{"formula": "MgSb2F8", "sg": "C2/m", "xc": "LDA", "remark": "doubtful: it relaxed to a cell whose proportions differ from the given one's by over 8%", "volume [Å³ per atom]": 13.5}
{"formula": "Zr₃Si", "sg": "I4/mmm", "xc": "PBEsol", "volume [Å³ per atom]": 19.6}